1. SnTi₂ (space group Pnma, No. 62): SG4 (remark: doubtful: it includes the strain energy of another functional's geometry) ΔEf -0.5 eV atom⁻¹
2. Pb₂S₂Se₂SnZn (space group P2₁/m, No. 11): PET-OMat-S (machine-learned potential) ΔEf -0.5 eV atom⁻¹
3. BiBrCa₄Te₂ (space group Cccm, No. 66): PBEsol ΔEf -1.5 eV atom⁻¹
4. AsF₅ORb₂ (space group I4mm, No. 107): PBEsol+D3(BJ) (remark: doubtful: it includes the strain energy of another functional's geometry) ΔEf -2.4 eV atom⁻¹